Simulation summary

pyrochlore In2Si2O7 (pressurized to 6 GPa) was studied in DFT (PBE), where its electron effective mass m* equals 0.29 m0.
double perovskite Ba2LuNbO6 was studied in HSEsol, where its calculated energy band gap equals 4.33 eV.
Within DFT (PBE), GaAlNAs (space group P3m1, No. 156) (under biaxial strain of +1% in the (0001) plane) is found to have a cell volume per atom of 17.2 Å³/atom.
Within HSE06+D3(BJ)-ATM, Y2Ga2AlInN6 (space group P1, No. 1) (P1 site ordering, fraction of unlike pairs = 57%) (remark: doubtful: it includes the strain energy of another functional's geometry) is found to have an energy per atom referenced to the P1-ordered phase with 71% unlike pairs of 0.534 meV/atom.
GeSc2Se2Te2 (space group I-4m2, No. 119) was studied in WC (remark: doubtful: the gap is so narrow that the bands may be inverted), where its electron effective mass m* equals 0.44 m0.
BaCaTi2O6 (space group P4mm, No. 99) was studied in PW91, where its softest optical mode frequency at q = 0 (negative if unstable) equals 78.21 cm-1.
Within DFT (PBEsol), RuSi (space group Pm-3m, No. 221) (in the unit cell of CoSi) (remark: without LO-TO splitting) is found to have a highest optical phonon frequency at Γ of 376 cm-1.
Within DFT (LDA), SnReSe4 (space group P-6m2) (on the lattice of SnReS4) is found to have an electronic DOS in a window of about ±0.2 eV centered on the Fermi energy of 0.683 states/eV per atom.